Computed values

According to r²SCAN+rVV10, the reaction O-H* + Si(NCO)4 → O-Si(NCO)3* + HNCO at a full inhibitor layer of (dimethylamino)trimethylsilane (bound by SiMe3(NMe2) + H* → SiC3H9* + C2H7N; 0.7 per nm²) on methylated amorphous SiO2 (a model of SiOCH), with 2.8 Si-CH3 and 1.4 OH per nm² (1.45 nm² cell) (remark: one patch of a glass that a learned potential made; the slab may have a lower form) has a r‡(H–N) for the reacting atoms of 1.40 Å, a r‡(Si–O) for the reacting atoms of 1.76 Å, a r‡(O–H) for the reacting atoms of 1.10 Å and a r‡(Si–N) for the reacting atoms of 2.13 Å.